Crystal; Symmetry; Case; Method; Remark; Result
MgO; -; Na_Mg-F_O associate; HSE; -; "E_b (E_F at the VBM, positive means attraction) 0.49 eV; E_b (E_F at midgap, positive means attraction) 0.78 eV; E_b (E_F at the CBM, positive means attraction) 0.78 eV; E_b (neutral defects, positive means attraction) 7.04 eV"
anorthite (Al2CaO8Si2); P-1; point defect Nd_Ca, site 2i at 0.19 0.08 0.08, in the growth that favours it most; r²SCAN with HSE06 band edges; further charges may be stable; "defect formation energy of the +1 charge state for E_F at the valence band edge -4.07 eV; defect formation energy of the -1 charge state for E_F at the valence band edge 8.52 eV"
BaLa2PdO5; P4/mbm; Mg on La's site; r²SCAN with HSE06 band edges; further charges may be stable; photoluminescence linewidth at 300 K for recombination of a conduction-band electron with the defect in charge state 0 0.56 eV
CaSnO3; R-3; Pm on Ca's site, in the growth that favours it most; r²SCAN with HSE06 band edges; further charges may be stable; "defect formation energy of the +1 charge state for E_F at the valence band edge -2.71 eV; defect formation energy of the -1 charge state for E_F at the valence band edge 7.26 eV"
alpha-AgGaO2; -; point defect Ga_i, in equilibrium with the phases into which the crystal would decompose; r²SCAN with HSE06 band edges; further charges may be stable; "defect formation energy of the +3 charge state for E_F at the valence band edge 3.00 eV; defect formation energy of the +2 charge state for E_F at the valence band edge 3.31 eV; defect formation energy of the +1 charge state for E_F at the valence band edge 4.18 eV; defect formation energy of the 0 charge state for E_F at the valence band edge 6.15 eV"
BiLuO3 (111); C2/c; a half layer of O termination above Bi; r²SCAN; -; shift of the outer O atoms toward the vacuum, relative to the slab midplane -0.13 angstrom
MoNb2O8; P1; point defect N_O, site 1a at 0.24 0.58 0.63, in the growth that favours it most; r²SCAN with HSE06 band edges; further charges may be stable; defect formation enthalpy with the Fermi energy at midgap 4.23 eV
AgBiSr (10-12); P63/mmc; AgBi termination above 2 Sr; r²SCAN+rVV10; -; mean of the two principal surface stresses (tension positive) 0.7 N/m